Simulation summary

| crystal | space group | method | DOS within ~0.4 eV of E_F [states/eV per atom] |
|---|---|---|---|
| Sr3Si5 | P31m | HSE06 | 0.258 |